Calculated properties

| Crystal | Space group | Case | Method | Remark | Result |
|---|---|---|---|---|---|
| elementary step CH3C(C)C(CH)CH3* + * → CH3C(C)CCH3* + CH* on Ru(0001) | - | - | r2SCAN+rVV10//rev-vdW-DF2 | not checked against measurements | ΔE_rxn (species adsorbed separately) -0.07 eV |
| electron-attachment-induced cleavage of vapor-phase ScCl2Br into neutral ScCl2 and the atomic bromine anion | - | - | PBE0-D3(BJ)//ωB97X-D3(BJ) | not checked against measurements | thermochemical threshold Eth(0 K) 1.29 eV |
| Al3Sc (scandium trialuminide) | Pm-3m, No. 221 | scandium self-interstitial, after kicking one aluminum atom out of its site | LAK + defect scattering theory | not checked against measurements; less reliable, as a host atom has left its site | specific residual resistivity (dilute limit) 26.9 μΩ cm per at.% |
| formation of In(CH2)(CH3)2 and H2O from In(CH3)3 and OH via gas-phase abstraction | - | - | CCSD(T)//ωB97X-D3(BJ) | the same calculation in ωB97M-V missed its lab check on activation energies; its basis overbinds saddles with such heavy atoms, so the barrier is probably too low | ΔH‡ (298 K, doublet path, vs. separated reactants) -61.0 kJ mol⁻¹ |
| p(2×2) asymmetric-dimer reconstruction of clean Ge(100) | - | Cl atom (bonded to Mo, and to Ge of the surface) of intact adsorbed MoO2Cl2, coverage 0.78 × 10¹⁴ cm⁻² | HSE06 ΔSCF on r2SCAN+rVV10 geometries | its lab check passed, but had no case like this | chlorine 2p3/2 ionisation energy referred to the adsorbate-free surface's vacuum level after calibration against a single measured line 203.83 eV |
| amorphous InGaZnO4 generated with a cooling rate of 3 K/ps | - | Ga atom (bonded to 5 O; 3.26 Å from the defect) at interstitial H (charge -1; as a hydroxyl; nearest metals Zn at 2.4 Å, Ga at 2.5 Å, In at 2.6 Å, In at 2.7 Å and Zn at 3.0 Å) | r2SCAN | not checked against measurements; a learned potential made the glass; it may ionize in a larger cell; metals trap two of the electrons, and in HSE06 such forms are almost never as stable as charge +1; includes a lasting rearrangement of the glass; without the cell's charged background, about 0.2 eV higher per unit of positive charge; with the core hole its sign may differ | initial-state contribution to the Ga 1s binding energy shift from the average over Ga atoms in the defect-free film -0.05 eV; Ga 1s BE shift (initial state only, same atom, defective minus pristine) 0.34 eV |
| zinc-blende gallium(III) arsenide | F-43m, No. 216 | phosphorus interstitial, in the q = +1 charge state | PBEsol | from a small supercell, whose images affect the defect strongly | P–As distance (3rd nearest As atom) 3.22 angstrom; P–As bond-stretching force constant k (3rd closest As atom) 0.5 eV/Å²; P–Ga distance (4th nearest Ga atom) 3.25 angstrom; spring constant along the line from phosphorus to the 4th closest gallium atom 0.1 eV/Å² |
| NiSi2 (nickel disilicide) | - | non-close-packed step running along [11-2] on the (111) surface, CaF₂ structure, non-reconstructed, from vicinal (132) with monolayer steps separated by 7.6 Å terraces, complete Si–Ni–Si sandwich on top, step-edge termination with the third lowest PBEsol energy midway between the Si-rich and Ni-rich limits, fewest neighbors on Ni (4), 1 fewer Si per edge repeat than bulk and terraces account for | PBEsol | - | reduction in step energy per period due to relaxation 343 meV; total coordination deficit per step period relative to the terraces (r_cut = 2.80 Å) 4; step-edge repeat length 6.60 angstrom; height of the surface step 3.11 angstrom |
| cleavage of the CF3CHF–H bond in gas-phase CH2FCF3 | - | parent molecule: 1,1,1,2-tetrafluoroethane | CCSD(T)//ωB97X-D3(BJ) | not checked against measurements | BDE at 0 K 4.35 eV |
| bare TiN(100) | - | tetrakis(dimethylamido)hafnium adsorbed on a full inhibitor layer of acetic acid (bound by AcOH → C2H3O2* + ½ H2; 5.6 per nm²), 1.78 nm² cell | r2SCAN+rVV10 | not checked against measurements; its electronic state is in doubt | E_ads of the molecule (negative = bound) -0.57 eV |
| V_O defect in the interface region of a-Al2O3 on a-InGa3Zn2O8 | - | 0.3 Å into the amorphous InGa3Zn2O8 from interface 1, total charge 0, reaction: the O vacancy + H2 → 2 H on its cations | r2SCAN | one path at one site in one model; the products have a lower arrangement; only H's modes are counted; not checked against measurements | ZPE(TS) − ZPE(initial state), H isotope -0.073 eV; zero-point energy of the transition state minus that of the reactant state, with deuterium -0.052 eV; change in reverse barrier height due to zero-point energy, H case -0.098 eV; ΔE_ZPE,rev (D) -0.069 eV; change in reaction energy due to zero-point energy, for hydrogen 0.025 eV; ZPE(final state) − ZPE(initial state), D isotope 0.018 eV |
| BCl3 on Cl-terminated Si0.5Ge0.5(100)-(2×1), with one Cl per dimer atom | - | adsorbed without dissociation, 0.82/nm² | r2SCAN+rVV10 | one random arrangement of the alloy | distortion energy of the surface on adsorption 0.00 eV; adsorbate deformation energy 0.00 eV; interaction energy between the deformed adsorbate and the deformed surface -0.26 eV; nonlocal dispersion component of E_ads -0.18 eV; ΔZPE of adsorption 0.01 eV; maximum harmonic frequency of the adsorbate 946 cm⁻¹ |
| lone tantalum atom on a free-standing one-layer 1H-WS2 membrane with a small pore of two neighbouring missing S columns | - | as adsorbed | r2SCAN+rVV10 | this method missed its lab check | d⊥ from the sheet mid-plane 1.68 angstrom |
| Si(ads) on NbSi2(10-12) with Si termination | - | surface cell area 1.53 nm² | rev-vdW-DF2 | not checked against measurements; at best metastable in rev-vdW-DF2 | average formation energy per adsorbate with respect to SiH4 and H2 gases, 15.6 adsorbates/nm² -0.14 eV |
| a (001) superlattice of perovskite SrTiO3 and BaZrO3 | - | 3 and 1 cation planes in turn, stress-free, space group Pc, pseudocubic axes a ≤ b | LDA | not checked against measurements; omits the quantum motion that keeps real SrTiO3 non-polar | polar displacement parallel to a averaged over titanium sites 0.091 angstrom; site-averaged Ti polar displacement δb 0.091 angstrom; mean Ti polar displacement along the c axis 0.045 angstrom |
| CuAl2 (copper dialuminide) | I4/mcm, No. 140 | free-standing (110) slab, 0.57 nm thick,, 5 atomic planes, both surfaces truncated at the Al plane 1.35 Å above the next Al plane, ordered array of 4.9 O adatoms per nm² on the upper surface | r2SCAN | - | z(O) − z(highest film atom) 1.04 angstrom; closest contact distance from adsorbed oxygen to any aluminum atom 1.72 angstrom |